DFT results

formula	space group	case	functional	remark	static dielectric constant κ
CsCaInBr$_{2}$Cl$_{4}$	C2, monoclinic	-	r2SCAN	-	5.8
γ-TaNO	-	-	PBEsol	-	36.1
Ca$_{3}$CdO$_{4}$	Pmmm, orthorhombic	(001) in-plane biaxial strain of -1.5%, no out-of-plane cell relaxation	r2SCAN	-	13.5
Al$_{5}$P$_{4}$As	Imm2, orthorhombic	-	PBEsol	doubtful	10.7